Task: estimate the DFT (LDA) result for tetragonal (P42/nmc) ZrO2 with La on 12.5% of the cation sites and compensating vacancies on 3.12% of the O sites, with the dopants clustered on neighbouring sites (Zr28La4O62 supercell, zero stress) (remark: not checked against measurements).
Answer: mean optical permittivity 5.46

Task: estimate the r²SCAN+rVV10 result for P42/nmc HfO2 with 50 cation% Zr layered plane by plane into adjacent cation planes normal to the polar phase's b-axis (Hf16Zr16O64 supercell, zero stress) (remark: not checked against measurements).
Answer: mean optical permittivity 4.94